Simulation summary

| Compound | Symmetry | Functional | Result | experiment |
|---|---|---|---|---|
| Bi3WO7 | C2 | r2SCAN+U | mass density 9.38 g/cc; decomposition energy (negative if stable) 80 meV/atom | - |
| scheelite-type holmium arsenate | - | r2SCAN+rVV10 | mass density 7.41 g/cc; decomposition energy (negative if stable) -313 meV/atom | - |
| Ba5Co5O14 | P-3m1 | DFT-r2SCAN | mass density 6.13 g/cc; decomposition energy (negative if stable) -3 meV/atom; E_coh per atom 5.13 eV/atom | - |
| zircon-type yttrium arsenate | - | DFT-r2SCAN | mass density 4.81 g/cc; decomposition energy (negative if stable) -188 meV/atom; E_coh per atom 5.65 eV/atom | density = 4.87 g/cm³ (chernovite) |
| cesium hydrosulfide | I4/m | DFT-r2SCAN | mass density 3.50 g/cc; decomposition energy (negative if stable) -183 meV/atom; E_coh per atom 2.93 eV/atom | - |
| Ba2Sn3O8 | P63mc | DFT-r2SCAN | mass density 5.75 g/cc; decomposition energy (negative if stable) 164 meV/atom; E_coh per atom 4.98 eV/atom | - |
| Ga3Se2S2 | C2/m | DFT-r2SCAN | mass density 5.16 g/cc; decomposition energy (negative if stable) 210 meV/atom; E_coh per atom 3.32 eV/atom; D(EF) 0.18 per eV per atom | - |
| AgSbSe | Pnma | r2SCAN+rVV10 | mass density 5.91 g/cc; decomposition energy (negative if stable) 70 meV/atom; E_coh per atom 2.98 eV/atom | - |
| Cu2InAlO4 | P-3m1 | DFT-r2SCAN | mass density 5.88 g/cc; decomposition energy (negative if stable) 122 meV/atom; E_coh per atom 4.83 eV/atom | - |
| Ti4NbN4 | I4/m | DFT-r2SCAN | mass density 5.89 g/cc; decomposition energy (negative if stable) 32 meV/atom; E_coh per atom 6.63 eV/atom; D(EF) 0.44 per eV per atom | - |
| W2B | I4/m | DFT-r2SCAN | mass density 17.08 g/cc; decomposition energy (negative if stable) -14 meV/atom; E_coh per atom 7.64 eV/atom; D(EF) 0.52 per eV per atom | W2B (tetragonal, I4/mcm): density = 17.09 g/cm³ (theoretical density) |
| Sr5Rh14B10 | Fmmm | DFT-r2SCAN | mass density 8.26 g/cc; decomposition energy (negative if stable) -4 meV/atom; E_coh per atom 5.68 eV/atom; D(EF) 0.18 per eV per atom | - |
| MgIn2S4 | Imma | DFT-r2SCAN | mass density 4.07 g/cc; decomposition energy (negative if stable) -7 meV/atom; E_coh per atom 3.66 eV/atom | MgIn2S4 (spinel, Fd-3m): density = 4.132 g/cm³ (X-ray density) |
| ordered Mg0.6Hg0.4Se | I-4m2 | DFT-r2SCAN | mass density 5.24 g/cc; decomposition energy (negative if stable) 13 meV/atom; E_coh per atom 2.84 eV/atom | - |
| InSb2Te4 | R-3m | r2SCAN+rVV10 | mass density 6.46 g/cc; decomposition energy (negative if stable) 38 meV/atom; E_coh per atom 2.77 eV/atom; D(EF) 0.45 per eV per atom | - |
| Y2InGe2 | P4/mbm | DFT-r2SCAN | mass density 6.38 g/cc; decomposition energy (negative if stable) -1 meV/atom; E_coh per atom 4.49 eV/atom; D(EF) 0.45 per eV per atom | - |
| Ga8Se | I4/mmm | DFT-r2SCAN | mass density 6.20 g/cc; decomposition energy (negative if stable) 310 meV/atom; E_coh per atom 2.65 eV/atom; D(EF) 0.40 per eV per atom | - |
| Ti2Ta5 | C2/m | DFT-r2SCAN | mass density 13.32 g/cc; decomposition energy (negative if stable) 63 meV/atom; E_coh per atom 6.97 eV/atom; D(EF) 1.26 per eV per atom | - |
| praseodymium oxyselenide | P-3m1 | r2SCAN+rVV10 | mass density 6.54 g/cc; decomposition energy (negative if stable) -119 meV/atom | density = 6.65 g/cm³ (hexagonal) |
| Al2SnTe | I-42d | r2SCAN+rVV10 | mass density 4.15 g/cc; decomposition energy (negative if stable) 82 meV/atom; E_coh per atom 3.50 eV/atom | - |
| BaSr2Mn2Si4O14 | C2 | DFT-r2SCAN | mass density 4.29 g/cc; decomposition energy (negative if stable) -4 meV/atom; E_coh per atom 6.06 eV/atom | - |
| ordered Cd0.2Zn0.8O | P3m1 | DFT-r2SCAN | mass density 5.96 g/cc; decomposition energy (negative if stable) 45 meV/atom; E_coh per atom 3.61 eV/atom | - |
| LiLa2OsO6 | P21/c | DFT-r2SCAN | mass density 7.63 g/cc; decomposition energy (negative if stable) -44 meV/atom; E_coh per atom 6.18 eV/atom | - |
| lithium strontium orthosilicate | P3121 | DFT-r2SCAN | mass density 3.56 g/cc; decomposition energy (negative if stable) -20 meV/atom; E_coh per atom 5.50 eV/atom | - |
| HoPdGa | Pnma | DFT-PBEsol | mass density 10.09 g/cc; D(EF) 0.54 per eV per atom | - |
| Tl2CdSnS4 | I-42m | r2SCAN+rVV10 | mass density 6.29 g/cc; decomposition energy (negative if stable) 7 meV/atom; E_coh per atom 3.31 eV/atom | - |
| Bi2SbTe3 | P-3m1 | r2SCAN+D4 | mass density 7.40 g/cc; decomposition energy (negative if stable) 8 meV/atom; D(EF) 0.02 per eV per atom | - |
| potassium trithiostannate | P-1 | DFT-r2SCAN | mass density 2.68 g/cc; decomposition energy (negative if stable) -10 meV/atom; E_coh per atom 3.40 eV/atom | - |
| CdInPS | R3m | DFT-r2SCAN | mass density 4.71 g/cc; decomposition energy (negative if stable) 12 meV/atom; E_coh per atom 3.03 eV/atom | - |
| Y3Cu2Ga3 | Cmcm | DFT-r2SCAN | mass density 6.24 g/cc; decomposition energy (negative if stable) 17 meV/atom; E_coh per atom 4.19 eV/atom; D(EF) 0.52 per eV per atom | - |
| AgIn5S8 | F-43m | DFT-r2SCAN | mass density 4.84 g/cc; decomposition energy (negative if stable) -13 meV/atom; E_coh per atom 3.46 eV/atom | AgIn5S8 (spinel, Fd-3m): density = 4.85 g/cm³ (experimental, not X-ray) |
| α-Sr2VO4 | - | r2SCAN+U | mass density 5.16 g/cc; decomposition energy (negative if stable) -10 meV/atom | - |